Calculated properties

According to detailed balance with unit sticking on rev-vdW-DF2, the C2H2 adsorbate on Rh(100) (remark: this method missed its lab check on binding energies) has a log10 of the desorption rate constant in s⁻¹ (200 °C) of -18.3, a log10 of the desorption rate constant in s⁻¹ (300 °C) of -12.1 and a log10 of the desorption rate constant in s⁻¹ (400 °C) of -7.8.
At the TASK level, an N vacancy near the pseudomorphic Al0.5Ga0.5N/GaN(0001) interface (6.1 Å inside GaN from its N-polar (000-1) interface with Al0.5Ga0.5N (interface 2), bonded to 4 Ga) (remark: one site in one model; shallow levels aren't counted) shows a stable charge with the Fermi level at the VBM of GaN of 1 e and a stable charge with the Fermi level at the CBM of GaN of -1 e.
According to r²SCAN+rVV10, a single Ni adatom on Ag(110) has a distance to the nearest Ag atom (at the easiest hop's saddle) of 2.49 Å, a height above the clean surface's outermost atom (at the easiest hop's saddle) of 0.92 Å, a Bader charge (at the easiest hop's saddle) of 0.12 e and a magnitude of its Hirshfeld spin moment (at the easiest hop's saddle) of 1.05 μB.
According to DD-PBE0 on HSE06 geometries, a Pt-for-Si substitution (Pt_Si) in 4H-SiC in P63mc, no. 186 (4H polytype, charge -1, spin 3/2, on the hexagonal site of Si, about C3v symmetry, nucleus: C with 4 Si at 1.87 to 1.89 Å, 4.77 Å from the atom with the most spin, mean of 9 alike) has an isotropic ¹³C hyperfine coupling a of 5.89 MHz, an axial ¹³C hyperfine coupling b (A∥ = a + 2b) of 1.05 MHz and a net spin on the atom (in its Voronoi cell) of 0.028 electrons.
According to PBE0-D3(BJ), the gas-phase reaction Cu(C5Me5) → Cu + C5Me5 (remark: not checked against measurements) has a reaction entropy at 298 K and 1 bar of 141 J/(mol K).
According to DFT-PBEsol, TiAl3 in I4/mmm, no. 139 (tI8 D0₂₂, shear loading on (001) toward [010], all other stresses relaxed) has a true shear stress (at 1.4% shear strain) of 1.38 GPa, a true shear stress (at 3.5% shear strain) of 3.43 GPa, a true shear stress (at 7% shear strain) of 6.73 GPa, a true shear stress (at 10.5% shear strain) of 9.73 GPa, a true shear stress (at 14% shear strain) of 12.2 GPa and a true shear stress (at 17.5% shear strain) of 14.2 GPa.
According to HSE06 ΔSCF on r²SCAN+rVV10 geometries, an O atom (in C2H6GaO3; bonded to C and O) of the adsorbed product of the step O-GaMe2* + O3 → O-GaMe(OOOMe)* (earlier: GaMe3 binds at O-H and loses Me as CH4) on α-cristobalite SiO2(101) surface with 4.9 single silanol groups per nm² (adsorption density 0.61 nm⁻²) (remark: its lab check passed, but had no case like this; the product may have lower forms) has a core-level O 1s binding energy (from the vacuum level of the adsorbate-free surface, calibrated to one measured line) of 539.07 eV and a core-level O 1s binding-energy shift (relative to the substrate's own line) of 1.12 eV.
At the G0W0@ωB97X-D3(BJ)//ωB97X-D3(BJ) level, gaseous CoO(OH) (name: hydroxooxocobalt) (remark: not checked against measurements) shows a binding energy of occupied level 19 (counted from the highest, with levels of like energy grouped) of 30.2 eV.
According to LDA on rescaled PBEsol geometries, the {100}-microfaceted close-packed step (A step) on the (111) surface of Ni in Fm-3m, no. 225 (no reconstruction, monolayer-high, from the (223) vicinal surface with 9.9 Å wide terraces) (remark: such dipoles came out smaller than the few measured ones) has a step dipole moment per period (positive if it lowers the work function) of 0.129 D.
According to DFT-HSE06, a H-for-As substitution (H_As) in ordered In0.25Al0.75As in P-43m, no. 215 (alloy with ordered site occupancies) has a transition level above valence band (+2/0) of 0.72 eV and a transition level below conduction band (+2/0) of 1.43 eV.
At the r²SCAN on HSE06 geometries level, a Mn-for-Hf substitution (Mn_Hf) in hafnon (HfSiO4) (charge -1, spin 2, about C2v symmetry, nucleus: O with 1 Si at 1.60 Å and 1 Hf at 2.01 Å, 2.58 Å from the atom with the most spin, mean of 2 alike) (remark: in a test radical the isotropic part was over 25% off the all-electron value) shows an isotropic ¹⁷O hyperfine coupling a of -4.09 MHz and an axial ¹⁷O hyperfine coupling b (A∥ = a + 2b) of -1.49 MHz.
According to ωB97M-V/SMD//B3LYP-D4 with no outer waters, the aqueous conversion of [Hg(C2H3O2)(OH)(H2O)2] (distorted seesaw, singlet, ligand bound by 1 carboxyl O) to [Hg(C2H3O2)(OH)] (linear, singlet, ligand bound by 1 carboxyl O) (balanced by liquid water; ligand, in any protonation state: acetate) (remark: not checked against measurements) has a standard Gibbs energy change at 25 °C of -14.1 kJ/mol.
At the DFT-HSE06 level, one extra H2O molecule (intact or dissociated into two OH groups) in amorphous In-Ga-Zn-O (In:Ga:Zn = 1:4:1) (remark: a learned potential made the glass; not checked against measurements, and a related check on crystals missed) shows a standard deviation over sites beside voids of the energy as two hydroxyls less that as the whole molecule of 0.35 eV.
According to transition-state theory on RPBE with r²SCAN+rVV10's prefactor, a single Co adatom on bare TaC(100) (remark: the same calculation in r2SCAN+rVV10 missed its lab check on barriers; functionals disagree on its spin) has a rate per path of hopping in the easiest direction (25 °C) of 4.9e+09 s⁻¹ and a rate per path of hopping in the easiest direction (100 °C) of 1.4e+10 s⁻¹.
According to DD-PBE0 on HSE06 geometries, an As-for-Ga substitution (As_Ga) in GaP (charge state -1, total spin 1/2, approximate point group C3v) (remark: a mean over unlike nuclei or directions) has a net spin on all the As atoms of 0.29 electrons, a net spin on all the Ga atoms of 0.15 electrons and a net spin on all the P atoms of 0.56 electrons.
At the LDA on r²SCAN+rVV10 geometries level, a free-standing (010) film of 6 cation layers cut from polar orthorhombic (Pca21) Hf0.5Zr0.5O2 (polar axis c, Hf and Zr in alternate planes, 2×1 cell, bare, doped with 1 Si for Hf per 53 Å² cell, dopants in the outermost cation layer) (remark: not checked against measurements) shows a solution energy (taking up α-cristobalite and giving off monoclinic HfO2) of -0.287 eV per Si and a change on doping in the vacuum-level step (face near the dopants minus far face) of -0.15 eV.
According to DFT-r2SCAN, Mo dissolved in TiSi in Pnma, no. 62 (chemical potentials bounded by the elemental phases or spontaneous vacancy formation, competing compounds not considered) (remark: not checked against measurements) has an equilibrium activation energy of diffusion as an interstitial, from its most stable site (Ti-rich) of 5.18 eV and an equilibrium activation energy of diffusion as an interstitial, from its most stable site (Si-rich) of 6.79 eV.
At the transition-state theory on rev-vdW-DF2//r²SCAN+rVV10 level, the reaction N2H4 → NHNH2* + H* (dissociative adsorption) on clean wurtzite ZnO(10-10) surface (1.34 nm² surface cell) (remark: r2SCAN+rVV10 missed its lab check on barriers; a lower path may exist) shows a log10 of the rate constant of crossing the barrier in s⁻¹ (from the adsorbed state, 100 °C) of 5.1, a log10 of the rate constant of crossing the barrier in s⁻¹ (from the adsorbed state, 200 °C) of 6.8, a log10 of the rate constant of crossing the barrier in s⁻¹ (from the adsorbed state, 300 °C) of 7.9 and a log10 of the rate constant of crossing the barrier in s⁻¹ (from the adsorbed state, 400 °C) of 8.7.
At the DFT-r2SCAN level, an In atom (bonded to 6 O; 2.64 Å from the defect) at interstitial H (charge +1; as a hydroxyl; nearest metals Zn at 2.5 Å, In at 2.6 Å, In at 2.7 Å, Zn at 2.9 Å and In at 3.1 Å) in amorphous InGaZnO_x (In/Ga/Zn molar ratio 2/1/2) (remark: not checked against measurements; a learned potential made the glass; without the cell's charged background, about 0.2 eV higher per unit of positive charge; with the core hole its sign may differ) shows an initial-state In 1s binding-energy shift (relative to its element's mean in the defect-free film) of 0.11 eV and an initial-state In 1s binding-energy shift (relative to the same atom without the defect) of 0.13 eV.
At the r²SCAN on HSE06 geometries level, the Ba–H complex (Ba_Hf–H_i) in monoclinic HfO2 (charge 0, spin 1/2, about C1 symmetry, nucleus: O with 3 Hf at 2.05 to 2.12 Å, 2.65 Å from the atom with the most spin) (remark: this charge is never the stable one) shows a quadrupole coupling eQVzz/h of ¹⁷O of -0.54 MHz and a net spin on the atom (in its Voronoi cell) of 0.030 electrons.
According to DFT-PBEsol, polar orthorhombic (Pca21) ZrO2 with Y on 6.25% of the cation sites and H on 3.12% of the anion sites (zero stress, single Zr30Y2O62H2 SQS, homogeneous polarization switching via Pbcm, O ions crossing the cation planes) (remark: the same calculation in r2SCAN+rVV10 missed its lab check; real films switch at far lower fields) has an intrinsic coercive field from the path's steepest slope (forward) of 13.9 MV/cm and an intrinsic coercive field from the path's steepest slope (backward) of 13.9 MV/cm.
According to r²SCAN+rVV10 on r²SCAN geometries, an Ru atom dissolved interstitially in amorphous MgAl2O4 (charge q = -1, E_F − E_VBM = E_g/2, mean of the per-cell minimum-energy sites) (remark: not checked against measurements; a learned potential made the glass) has a solution energy (against bulk Ru) of 5.82 eV and a solution energy (against a free Ru atom) of -0.85 eV.
At the PBEsol on HSE06 geometries level, the La–vacancy complex (La_Zr–V_O) in m-ZrO2 (charge -2, spin 1/2, on the O site with 3 Zr at a mean 2.09 Å, about C1 symmetry, nucleus: O with 4 Zr at 2.11 to 2.46 Å, 2.46 Å from the atom with the most spin) shows an isotropic ¹⁷O hyperfine coupling a of -5.46 MHz, an axial ¹⁷O hyperfine coupling b (A∥ = a + 2b) of -1.01 MHz, a quadrupole coupling eQVzz/h of ¹⁷O of -0.96 MHz and a net spin on the atom (in its Voronoi cell) of 0.010 electrons.
According to DFT-r2SCAN, the Ga_Si–O_Ni pair with O off-center in NiSi in Pnma, no. 62 (MnP prototype, 96-site cell, pair distance d = 3.63 Å vs 4.09 Å between their ideal sites, no host neighbors in common, O 3-fold coordinated by Si) (remark: not checked against measurements; may include binding to the vacancy beside O) has a binding energy (positive if they attract) of -0.009 eV.
According to RPBE//rev-vdW-DF2, the reaction SiH(CH3)3* → SiH(CH3)2* + CH3* on Ir(111) precovered with 1.9 hfac per nm² (1.61 nm² cell, hfac: hexafluoroacetylacetonate) (remark: the barrier may be too high, as the path starts above the reactants' lowest state; the clean surface's value is doubtful; the clean surface's cell may differ in width; further bonds break past the saddle) has an energy of the transition state less that on the clean surface, both relative to the gas of 1.60 eV.
According to DD-PBE0 on HSE06 geometries, a Co-for-Sn substitution (Co_Sn) in rutile SnO2 in P42/mnm, no. 136 (charge +1, spin 1, about C2v symmetry, nucleus: Co with 6 O at 1.81 to 1.99 Å, part of the defect and with the most spin) (remark: not checked against measurements; the ground state is unsure) has a quadrupole coupling eQVzz/h of ⁵⁹Co of -134 MHz.
According to rev-vdW-DF2, an ordered monolayer of the phosphonic acid C4H11O3P (R-PO(OH)2 → RPO3H* + H*, R = butyl, H* on a surface anion) on bare tetragonal SrTiO3(001), SrO-ended (molecules packed at 2.2 per nm², 2 to a cell) (remark: protons moved, so the layer isn't quite the equation's product; includes a rearrangement of the surface) has a number of gauche bonds in the tails of 0 per cell, a mean number of bonds to the surface of 5 per molecule and a mean bond length from the molecule's O to the surface's Sr of 2.62 Å.
According to ωB97M-V/SMD//B3LYP-D4 with 12 explicit outer waters and a learned potential's vibrations, the aqueous conversion of [La(C6H5O7)(OH)(H2O)5]⁻ (dodecahedral, singlet, ligand bound by 2 carboxyl O, protonated at alcohol O) to [La(C6H5O7)(OH)(H2O)3]⁻ (capped octahedral, singlet, ligand bound by 1 alcohol OH and 2 carboxyl O, protonated at coordinated alcohol O) (balanced by liquid water; ligand, in any protonation state: citrate) (remark: not checked against measurements; unsure by about 10 kJ/mol) has a standard Gibbs energy change at 25 °C of 12.0 kJ/mol.
At the ωB97X-D3(BJ) level, the gas-phase ligand-exchange TS for SiH(CH3)3 + SiCl(CH3)3 → SiHCl(CH3)2 + Si(CH3)4 (step 1 of 2 on the singlet surface) shows a Si-C distance (bond that the reaction forms) of 2.30 Å and a Si-C Mayer bond order (bond that the reaction forms) of 0.48.
According to HSE06 ΔSCF on r²SCAN+rVV10 geometries, a Cl atom (bonded to Ge of the surface) of the adsorbed product of the step ZrCl4 → ZrCl3* + Cl* on bare Ge(100), with buckled dimers (p(2×2)) (coverage 0.78 per nm²) (remark: not checked against measurements; the product may have lower forms) has a core-level Cl 2p3/2 binding-energy shift (relative to Cl bonded to Zr in gaseous ZrCl4) of -3.02 eV.
At the TASK level, O interstitial (O_i) near the interface, o-Hf0.5Zr0.5O2(100) on a-SiO2 (on the a-SiO2 side, 4.8 Å from interface 1, bonds to Si: 2 at charge 0, 2 at charge -2) (remark: one site in one model; shallow levels aren't counted; the defect moves or rebonds away from this site; its depth differs with its charge) shows a stable charge with the Fermi level at the VBM of orthorhombic Hf0.5Zr0.5O2 of 0.00 e and a stable charge with the Fermi level at the CBM of orthorhombic Hf0.5Zr0.5O2 of -2 e.
At the r²SCAN+rVV10 level, a free-standing (100) film of 6 cation layers cut from rutile (P42/mnm) GeO2 (2×2 cell, with 3 HF taken up on each face per 51 Å² cell) (remark: not checked against measurements; sensitive to the arrangement of H) shows a spacing between cation layers 1 and 2 (counted from the face with the higher vacuum level) of 2.207 Å, a spacing between cation layers 2 and 3 (counted from the face with the higher vacuum level) of 2.199 Å, a spacing between cation layers 3 and 4 (counted from the face with the higher vacuum level) of 2.200 Å, a spacing between cation layers 4 and 5 (counted from the face with the higher vacuum level) of 2.200 Å and a spacing between cation layers 5 and 6 (counted from the face with the higher vacuum level) of 2.202 Å.